Computed values

When tetragonal La<sub>2</sub>BaTe<sub>4</sub> (I-42d) is calculated with r²SCAN+rVV10, the E<sub>form</sub> is -1.96 eV atom⁻¹. When orthorhombic chromium borate (CrBO<sub>3</sub>) (Pnma) is calculated with r²SCAN+U, the E<sub>form</sub> is -2.50 eV atom⁻¹. When hexagonal SrLiAs (P-6m2) is calculated with r2SCAN meta-GGA, the E<sub>form</sub> is -1.17 eV atom⁻¹. We ran r²SCAN+rVV10 on tetragonal Sn<sub>2</sub>Pd<sub>10</sub>CsTe<sub>4</sub> (P4/mmm) and found that its E<sub>form</sub> is -0.53 eV atom⁻¹. We ran r2SCAN meta-GGA on orthorhombic Al<sub>2</sub>Mo<sub>3</sub>B<sub>12</sub> (Cmmm) and found that its E<sub>form</sub> is -0.19 eV atom⁻¹. We ran r²SCAN+rVV10 on monoclinic RuCr<sub>23</sub>O<sub>72</sub> (Pm) and found that its E<sub>form</sub> is -1.61 eV atom⁻¹. When orthorhombic copper aluminum ditelluride (CuAlTe<sub>2</sub>) (Pna2<sub>1</sub>) is calculated with r2SCAN meta-GGA, the E<sub>form</sub> is -0.42 eV atom⁻¹. We ran r2SCAN meta-GGA on monoclinic Au<sub>3</sub>LaO<sub>6</sub> (P2<sub>1</sub>/m) and found that its E<sub>form</sub> is -1.16 eV atom⁻¹. We ran r2SCAN meta-GGA on hexagonal Al<sub>2</sub>MgC<sub>2</sub> (P6<sub>3</sub>mc) and found that its E<sub>form</sub> is -0.20 eV atom⁻¹. We ran r2SCAN meta-GGA on Er6Mg23 (Fm-3m) and found that its E<sub>form</sub> is -0.05 eV atom⁻¹. When YNiSi3 (Cmmm) is calculated with r2SCAN meta-GGA, the E<sub>form</sub> is -0.71 eV atom⁻¹. When monoclinic Fe<sub>4</sub>MnNSe<sub>4</sub> (P2/c) is calculated with r2SCAN meta-GGA, the E<sub>form</sub> is -0.36 eV atom⁻¹.